DFT (r2SCAN) predicts that Cu2CoSnS4 [I-42m] has a net magnetization of 0.00 T and an energy by which FM order is favored over the best competing order of -27 meV per magnetic atom. DFT (r2SCAN) predicts that CaCu5-type ThCo5 has a net magnetization of 0.96 T and a magnitude of the spin polarisation P at the Fermi energy of 72 %. As measured, it has a saturation moment per atom of 0.783 μB (0 K). r2SCAN+U predicts that MnCrO2(OH)2 [Fdd2] has a net magnetization of 0.18 T and an energy by which FM order is favored over the best competing order of -26 meV per magnetic atom. r2SCAN+U gives Rb10Li4Fe5O20 [Cmc21] (remark: the magnetic order is undecided) a net magnetization of 0.18 T and an energy by which FM order is favored over the best competing order of 0.0 meV per magnetic atom. r2SCAN+U+rVV10 gives CrRuBr6 [P2/m] a net magnetization of 0.00 T and an energy by which FM order is favored over the best competing order of -6 meV per magnetic atom. r2SCAN+U+rVV10 gives Cs2AgFeCl6 [Fm-3m] a net magnetization of 0.00 T. r2SCAN+U predicts that MnF [Cmcm] has a net magnetization of 0.00 T, a magnitude of the spin polarisation P at the Fermi energy of 0.0 % and an energy by which FM order is favored over the best competing order of -91 meV per magnetic atom. r2SCAN+U gives Be2CoO3 [Cmc21] a net magnetization of 0.00 T and an energy by which FM order is favored over the best competing order of -2.8 meV per magnetic atom. r2SCAN+U predicts that FePdF5 [C2/c] has a net magnetization of 0.00 T. r2SCAN+U gives K2CuFeF6 [Fm-3m] a net magnetization of 0.00 T. DFT (r2SCAN) predicts that EuCoO3 [Pnma] has a net magnetization of 1.33 T, a magnitude of the spin polarisation P at the Fermi energy of 92 % and an energy by which FM order is favored over the best competing order of 5 meV per magnetic atom. DFT (r2SCAN) gives Sr2MnZrO6 [Fm-3m] a net magnetization of 0.00 T.